Computed values

With harmonic transition-state theory on r2SCAN+rVV10//rev-vdW-DF2, we obtain for CN* → C* + N* on W(110) (remark: the same calculation in rev-vdW-DF2 missed its lab check on barriers) a base-10 logarithm of the forward reaction rate constant in s⁻¹ at 200 °C of -3.1, a base-10 logarithm of the forward reaction rate constant in s⁻¹ at 300 °C of -0.2, a base-10 logarithm of the forward reaction rate constant in s⁻¹ at 400 °C of 1.8 and a common logarithm of the rate constant of the back reaction in s⁻¹ per site, at 300 °C and unit coverages of -7.2.
With harmonic transition-state theory on rev-vdW-DF2, we obtain for the reaction H2O* → OH* + H* on Si-terminated tetragonal MoSi2(112) precovered with 12.1 O per nm² (1.24 nm² cell) (remark: this method missed its lab check on clean surfaces' barriers; the surface itself rearranges; the layer has a lower arrangement that the search missed; may include a further rebuilding of the surface) a base-10 logarithm of the forward reaction rate constant in s⁻¹ at 200 °C of 6.4, a base-10 logarithm of the forward reaction rate constant in s⁻¹ at 300 °C of 7.5 and a base-10 logarithm of the forward reaction rate constant in s⁻¹ at 400 °C of 8.3.
Calculations on the surface dissociation step CH₃CHCH₂* + * → CH₃CHCH* + H* on Co/Si-terminated CoSi₂(110) with harmonic transition-state theory on optB88-vdW//rev-vdW-DF2 (remark: the same calculation in rev-vdW-DF2 missed its lab check on barriers; the barrier may be too low, as DFT didn't follow the whole path) yield a base-10 logarithm of the forward reaction rate constant in s⁻¹ at 200 °C of 2.9, a base-10 logarithm of the forward reaction rate constant in s⁻¹ at 300 °C of 4.6, a base-10 logarithm of the forward reaction rate constant in s⁻¹ at 400 °C of 5.9, a common logarithm of the rate constant of the back reaction in s⁻¹ per site, at 300 °C and unit coverages of 6.3 and a log10 of the reaction probability per incident gas molecule at 300 °C of -1.1.
Calculations on CCC* + C* formation from the star isomer of C4* on the (321) surface of molybdenum (star-C4: three bare carbon atoms around a fourth) with harmonic transition-state theory on r2SCAN+rVV10//rev-vdW-DF2 (remark: the same calculation in rev-vdW-DF2 missed its lab check on barriers) yield a base-10 logarithm of the forward reaction rate constant in s⁻¹ at 200 °C of 10.6, a base-10 logarithm of the forward reaction rate constant in s⁻¹ at 300 °C of 11.1, a base-10 logarithm of the forward reaction rate constant in s⁻¹ at 400 °C of 11.4 and a common logarithm of the rate constant of the back reaction in s⁻¹ per site, at 300 °C and unit coverages of -1.5.
Calculations on SiClN(CH₃)₂ dissociation into N(CH₃)₂ and SiCl on the Ni-terminated (100) surface of δ-Ni₂Si (lattice axes b < a < c) with harmonic transition-state theory on optB88-vdW//rev-vdW-DF2 (remark: the same calculation in rev-vdW-DF2 missed its lab check on barriers) yield a base-10 logarithm of the forward reaction rate constant in s⁻¹ at 200 °C of 2.7, a base-10 logarithm of the forward reaction rate constant in s⁻¹ at 300 °C of 4.5, a base-10 logarithm of the forward reaction rate constant in s⁻¹ at 400 °C of 5.8 and a common logarithm of the rate constant of the back reaction in s⁻¹ per site, at 300 °C and unit coverages of 7.2.
With harmonic transition-state theory on r2SCAN+rVV10//rev-vdW-DF2, we obtain for hydrogen abstraction from Ti(CH₃CH(CH₂)CH₃)Cl₃* by the Al-terminated Al₃Ti(110) surface to form Ti(CH₃C(CH₂)CH₃)Cl₃* and H* (remark: the same calculation in rev-vdW-DF2 missed its lab check on barriers; may include the slab's own magnetism; further bonds break past the saddle) a base-10 logarithm of the forward reaction rate constant in s⁻¹ at 200 °C of 6.9, a base-10 logarithm of the forward reaction rate constant in s⁻¹ at 300 °C of 8.0, a base-10 logarithm of the forward reaction rate constant in s⁻¹ at 400 °C of 8.7 and a common logarithm of the rate constant of the back reaction in s⁻¹ per site, at 300 °C and unit coverages of 11.3.
With harmonic transition-state theory on r2SCAN+rVV10//rev-vdW-DF2, we obtain for the reaction Ni(dmap)2* → Ni(dmap)* + dmap* on Ni/Si-terminated NiSi(111) (dmap: 1-dimethylamino-2-propoxide) (remark: the same calculation in rev-vdW-DF2 missed its lab check on barriers; the surface itself rearranges; DFT didn't follow the whole path) a base-10 logarithm of the forward reaction rate constant in s⁻¹ at 200 °C of 7.7, a base-10 logarithm of the forward reaction rate constant in s⁻¹ at 300 °C of 8.7, a base-10 logarithm of the forward reaction rate constant in s⁻¹ at 400 °C of 9.4, a common logarithm of the rate constant of the back reaction in s⁻¹ per site, at 300 °C and unit coverages of -19.6 and a log10 of the reaction probability per incident gas molecule at 300 °C of 0.0.
Calculations on the surface reaction Ir(CH₂CHCH₂)(CO)₃_ads → Ir(CO)₃_ads + CH₂CHCH₂_ads at the Al/Ir-terminated (110) surface of IrAl with harmonic transition-state theory on RPBE//rev-vdW-DF2 yield a base-10 logarithm of the forward reaction rate constant in s⁻¹ at 200 °C of 11.2, a base-10 logarithm of the forward reaction rate constant in s⁻¹ at 300 °C of 11.7, a base-10 logarithm of the forward reaction rate constant in s⁻¹ at 400 °C of 12.1, a common logarithm of the rate constant of the back reaction in s⁻¹ per site, at 300 °C and unit coverages of 5.1 and a log10 of the reaction probability per incident gas molecule at 300 °C of 0.0.